Computed values

Q: What does r²SCAN give for an As vacancy near the HfO2/In-terminated InAs(001) interface (5.0 Å from interface 1 toward the InAs bulk, top cation-terminated (001) InAs/HfO2 boundary, bonds to 4 In) (remark: one site in one model; one charge is only metastable; the same calculation in HSE06 missed its lab check)?
A: The transition level above valence band of InAs (+3/+2) is 0.13 eV, the transition level above valence band of InAs (+3/+1) is -0.15 eV, the transition level above valence band of InAs (+2/+1) is -0.43 eV, the transition level above valence band of InAs (+1/0) is 0.54 eV, the transition level above valence band of InAs (+1/-1) is 0.41 eV and the transition level above valence band of InAs (0/-1) is 0.28 eV.